Calculated properties

[r2SCAN+D3(BJ)-ATM] InAl4AsSb4 (R3m): hole mass (harmonic mean over directions) = 0.194 m_e
[DFT (PBEsol)] LaYbSe3 (Cmcm): hole mass (harmonic mean over directions) = 0.432 m_e, shear modulus (Hill average) = 32.46 GPa, Young's modulus (Hill average) = 84.30 GPa, Poisson's ratio (Hill average) = 0.298, longitudinal speed of sound in a polycrystal = 4.005 km/s, transverse speed of sound in a polycrystal = 2.146 km/s
[optB86b-vdW] FrLiPo (P4/nmm): hole mass (harmonic mean over directions) = 0.618 m_e
[vdW-DF2] CaSSeSn (I-4m2): hole mass (harmonic mean over directions) = 0.077 m_e, highest zone-centre vibration of the computed cell = 197.3 cm⁻¹, energy of mixing from CaSnS2 and CaSnSe2 in the P4/mmm structure = 9.600 meV/atom